First-principles data

Crystal  Symmetry  Case  Method  Remark  Result
Ni adatom on Al/Ni-terminated D513 Ni2Al3(11-20)  -  bulk-truncated surface  RPBE  the same calculation in r2SCAN missed its lab check on pure metals' adatoms; uses lower magnetic states in which it wasn't relaxed; this ideal face wouldn't be stable in equilibrium  migration barrier (along [001]) 2.11 eV; activation energy of diffusion, formation plus migration (along [001], stoichiometric crystal at 300 °C) 2.37 eV; migration barrier counted from the lowest metastable state on its path (along [001]) 0.14 eV; migration barrier (across [001]) 2.22 eV; activation energy of diffusion, formation plus migration (across [001], stoichiometric crystal at 300 °C) 2.48 eV
the Ni vacancy on Ni/Si-terminated δ-Ni2Si(001)  -  ideal cut, lowest-energy termination  RPBE  the same calculation in r2SCAN missed its lab check on pure metals' adatoms; a lower path may exist; a lower form of the defect may exist; this ideal face wouldn't be stable in equilibrium  migration barrier (across [010]) 1.48 eV; activation energy of diffusion, formation plus migration (across [010], stoichiometric crystal at 300 °C) 1.90 eV
zirconium diboride  P6/mmm, hexagonal  ruthenium diffusion by exchange with a vacancy, on the Zr sublattice, in a pair with one Zr vacancy  r²SCAN  not checked against measurements; an upper bound; activation energies built on it missed their lab check  migration barrier (within the (001) plane) 5.02 eV; upper bound on the migration barrier (in all three dimensions) 7.47 eV; top of the highest hop in which the guest moves (above the lowest guest-vacancy pair) 3.63 eV
vanadium nitride  P-6m2, hexagonal  copper diffusion by exchange with a vacancy, on the N sublattice, in a pair with one N vacancy  r²SCAN  not checked against measurements; an upper bound; activation energies built on it missed their lab check  migration barrier (within the (001) plane) 2.94 eV; upper bound on the migration barrier (in all three dimensions) 4.28 eV; top of the highest hop in which the guest moves (above the lowest guest-vacancy pair) 0.10 eV
ditungsten carbide  P-31m, trigonal  silver interstitial migration  RPBE on r2SCAN geometries  not checked against measurements  migration barrier (within the (001) plane) 1.44 eV; upper bound on the migration barrier (in all three dimensions) 3.23 eV; solution energy at the highest saddle (against bulk Ag) 7.61 eV
zinc-blende Si0.5Ge0.5  -  chromium interstitial migration, an ordered alloy, path: the lowest for long-range travel, charge +1  GGA-PBEsol  not checked against measurements  migration barrier 0.59 eV
diffusion of the Ir vacancy in bulk IrAl  -  -  GGA-PBEsol  the same calculation in r2SCAN missed its lab check  migration barrier 4.57 eV
tantalum nitride  P-6m2, hexagonal  cobalt diffusion by exchange with a vacancy, on the N sublattice, in a pair with one N vacancy  RPBE on r2SCAN geometries  not checked against measurements; a lower path may be missing; activation energies built on it missed their lab check  migration barrier (within the (001) plane) 3.40 eV; top of the highest hop in which the guest moves (above the lowest guest-vacancy pair) 3.35 eV
Al vacancy on Al/Lu-terminated C15 Al2Lu(110)  -  ideal surface with the energetically preferred termination  RPBE  the same calculation in r2SCAN missed its lab check on pure metals' adatoms; its lowest form is Al vacancy plus Al on Lu's site plus Lu on Al's site; a lower path may exist; this ideal face wouldn't be stable in equilibrium  migration barrier (across [-110]) 2.09 eV; activation energy of diffusion, formation plus migration (across [-110], stoichiometric crystal at 300 °C) 2.78 eV; migration barrier counted from the lowest metastable state on its path (across [-110]) 2.01 eV
cubic Y2O3  Ia-3  Ge migration by the interstitial mechanism, path: the lowest for long-range travel, charge +4  r²SCAN  not checked against measurements  migration barrier 2.01 eV; migration volume (positive if pressure raises the barrier) -6.7 Å³; slope of the migration barrier with tensile biaxial strain in the (001) plane (minimum over orientations) -71 meV/%; slope of the migration barrier with tensile biaxial strain in the (001) plane (maximum over orientations) 156 meV/%; slope of the migration barrier with tensile strain under uniaxial stress along [110] (minimum over orientations) -103 meV/%; slope of the migration barrier with tensile strain under uniaxial stress along [110] (maximum over orientations) 124 meV/%
Ta4N3  I4/mmm, tetragonal  ruthenium diffusion by exchange with a vacancy, atomically ordered alloy, impurity substituting for tantalum and paired with a vacant tantalum site  r²SCAN  not checked against measurements; activation energies built on it missed their lab check  migration barrier (within the (001) plane) 3.95 eV; upper bound on the migration barrier (in all three dimensions) 4.34 eV; top of the highest hop in which the guest moves (above the lowest guest-vacancy pair) 1.70 eV
bixbyite indium(III) oxide  Ia-3, cubic  cobalt interstitial migration, path: the lowest for long-range travel, charge +2  r²SCAN  not checked against measurements  migration barrier 0.72 eV
ordered Hf0.5Zr0.5O2  Pc, monoclinic  manganese interstitial migration, an ordered alloy, path: the lowest for long-range travel along one line, charge +3  HSE  not checked against measurements  migration barrier 2.50 eV
Ca atom adsorbed on the Ca termination of CrB-type CaSi(010)  -  ideal surface with the energetically preferred termination  r²SCAN  this method missed its lab check on pure metals' adatoms; uses lower magnetic states in which it wasn't relaxed  migration barrier (along [001]) 0.44 eV; activation energy of diffusion, formation plus migration (along [001], stoichiometric crystal at 300 °C) 2.01 eV; migration barrier (across [001]) 0.64 eV; activation energy of diffusion, formation plus migration (across [001], stoichiometric crystal at 300 °C) 2.21 eV
nickel monosilicide  Pnma, orthorhombic  silver interstitial migration, c > a > b  RPBE on r2SCAN geometries  not checked against measurements  migration barrier (along [010]) 2.05 eV; migration barrier (within the (100) plane) 2.22 eV; migration barrier (in all three dimensions) 2.32 eV; solution energy at the highest saddle (against bulk Ag) 4.65 eV
the Si adatom on Si-terminated W5Si3-type W5Si3(100)  -  ideal cut, lowest-energy termination  GGA-PBEsol  the same calculation in r2SCAN missed its lab check on pure metals' adatoms  migration barrier (along [001]) 0.78 eV; activation energy of diffusion, formation plus migration (along [001], stoichiometric crystal at 300 °C) 1.34 eV